r2SCAN+rVV10 run on Ba3I2P (C2/m, No. 12) finished: plasma energy = 2.71 eV, √⟨v_F²⟩ = 5.21 ×10⁵ m/s, interconnect figure of merit ρλ = 35.9 ×10⁻¹⁶ Ω m², ωp,min = 2.44 eV, ωp,max = 2.87 eV, resistivity–mean free path product along the best axis = 32.1 ×10⁻¹⁶ Ω m²
DFT (r2SCAN) run on Co3MnTi2 (P-3m1, No. 164) finished: plasma energy = 2.83 eV, √⟨v_F²⟩ = 3.49 ×10⁵ m/s, interconnect figure of merit ρλ = 22.7 ×10⁻¹⁶ Ω m², ωp,min = 2.55 eV, ωp,max = 2.96 eV, resistivity–mean free path product along the best axis = 21.0 ×10⁻¹⁶ Ω m²
DFT (r2SCAN) run on Au2Ca2Sn3 (C2/m, No. 12) finished: plasma energy = 5.23 eV, √⟨v_F²⟩ = 7.43 ×10⁵ m/s, interconnect figure of merit ρλ = 14.3 ×10⁻¹⁶ Ω m², ωp,min = 4.26 eV, ωp,max = 6.06 eV, resistivity–mean free path product along the best axis = 11.1 ×10⁻¹⁶ Ω m²
DFT (r2SCAN) run on Cr2Mo6V3 (C2/m, No. 12) finished: plasma energy = 4.13 eV, √⟨v_F²⟩ = 3.86 ×10⁵ m/s, interconnect figure of merit ρλ = 13.0 ×10⁻¹⁶ Ω m², ωp,min = 3.46 eV, ωp,max = 4.86 eV, resistivity–mean free path product along the best axis = 10.5 ×10⁻¹⁶ Ω m²
DFT (r2SCAN) run on Ga3Ni7Zn2 (Fmmm, No. 69) finished: plasma energy = 4.84 eV, √⟨v_F²⟩ = 5.12 ×10⁵ m/s, interconnect figure of merit ρλ = 11.4 ×10⁻¹⁶ Ω m², ωp,min = 3.66 eV, ωp,max = 6.24 eV, resistivity–mean free path product along the best axis = 7.38 ×10⁻¹⁶ Ω m²
DFT (r2SCAN) run on LiRhH3 (Pm-3m) finished: plasma energy = 6.58 eV, √⟨v_F²⟩ = 10.2 ×10⁵ m/s, interconnect figure of merit ρλ = 11.6 ×10⁻¹⁶ Ω m²
DFT (r2SCAN) run on discandium carbide (P-3m1, No. 164) finished: plasma energy = 1.69 eV, √⟨v_F²⟩ = 2.03 ×10⁵ m/s, interconnect figure of merit ρλ = 38.2 ×10⁻¹⁶ Ω m², ωp,min = 1.37 eV, ωp,max = 1.82 eV, resistivity–mean free path product along the best axis = 33.1 ×10⁻¹⁶ Ω m²
DFT (r2SCAN) run on CaGa2Zn3 (Immm, No. 71) finished: plasma energy = 4.43 eV, √⟨v_F²⟩ = 7.79 ×10⁵ m/s, interconnect figure of merit ρλ = 20.4 ×10⁻¹⁶ Ω m², ωp,min = 3.99 eV, ωp,max = 5.12 eV, resistivity–mean free path product along the best axis = 15.1 ×10⁻¹⁶ Ω m²
DFT (r2SCAN) run on CuIn3Sc2 (Pmm2, No. 25) finished: plasma energy = 3.97 eV, √⟨v_F²⟩ = 4.74 ×10⁵ m/s, interconnect figure of merit ρλ = 16.1 ×10⁻¹⁶ Ω m², ωp,min = 3.50 eV, ωp,max = 4.75 eV, resistivity–mean free path product along the best axis = 11.7 ×10⁻¹⁶ Ω m²
DFT (r2SCAN) run on Ta2Ni3Pt4 (C2/m) finished: plasma energy = 3.33 eV, √⟨v_F²⟩ = 3.22 ×10⁵ m/s, interconnect figure of merit ρλ = 15.0 ×10⁻¹⁶ Ω m², ωp,min = 2.72 eV, ωp,max = 3.63 eV, resistivity–mean free path product along the best axis = 12.6 ×10⁻¹⁶ Ω m²
DFT (r2SCAN) run on Ba2CaO6Sb (R-3, No. 148) finished: plasma energy = 1.45 eV, √⟨v_F²⟩ = 1.45 ×10⁵ m/s, interconnect figure of merit ρλ = 36.6 ×10⁻¹⁶ Ω m², ωp,min = 1.45 eV, ωp,max = 1.47 eV, resistivity–mean free path product along the best axis = 36.0 ×10⁻¹⁶ Ω m²
DFT (r2SCAN) run on Hf4InRh5 (P4/mmm, No. 123) finished: plasma energy = 4.88 eV, √⟨v_F²⟩ = 4.93 ×10⁵ m/s, interconnect figure of merit ρλ = 10.5 ×10⁻¹⁶ Ω m², ωp,min = 1.96 eV, ωp,max = 5.82 eV, resistivity–mean free path product along the best axis = 7.51 ×10⁻¹⁶ Ω m²
DFT (r2SCAN) run on IrO3Sr (C2/c, No. 15) finished: plasma energy = 2.91 eV, √⟨v_F²⟩ = 3.46 ×10⁵ m/s, interconnect figure of merit ρλ = 23.8 ×10⁻¹⁶ Ω m², ωp,min = 0.76 eV, ωp,max = 4.80 eV, resistivity–mean free path product along the best axis = 9.93 ×10⁻¹⁶ Ω m²
DFT (r2SCAN) run on Ba2Pt3Zn6 (P-62m, No. 189) finished: plasma energy = 4.59 eV, √⟨v_F²⟩ = 7.09 ×10⁵ m/s, interconnect figure of merit ρλ = 17.5 ×10⁻¹⁶ Ω m², ωp,min = 4.44 eV, ωp,max = 4.66 eV, resistivity–mean free path product along the best axis = 17.2 ×10⁻¹⁶ Ω m²
DFT (r2SCAN) run on ZrTi2 (Cmcm) finished: plasma energy = 3.42 eV, √⟨v_F²⟩ = 2.72 ×10⁵ m/s, interconnect figure of merit ρλ = 13.6 ×10⁻¹⁶ Ω m², ωp,min = 2.33 eV, ωp,max = 4.01 eV, resistivity–mean free path product along the best axis = 10.6 ×10⁻¹⁶ Ω m²
DFT (r2SCAN) run on HfIr5Nb4 (P4/mmm, No. 123) finished: plasma energy = 6.86 eV, √⟨v_F²⟩ = 6.33 ×10⁵ m/s, interconnect figure of merit ρλ = 7.03 ×10⁻¹⁶ Ω m², ωp,min = 6.33 eV, ωp,max = 7.11 eV, resistivity–mean free path product along the best axis = 6.34 ×10⁻¹⁶ Ω m²